HSE12s+SOC run on In2Ga3PSb4 (space group R3m, No. 160), (11-20) surface plane, 6.5 Å film finished: computed band gap = 0.62 eV
r2SCAN+SOC run on Na2Li2CaBi2 intermetallic (space group R-3m, No. 166) (remark: doubtful: it includes the strain energy of another functional's geometry) finished: formation energy = -0.69 eV/atom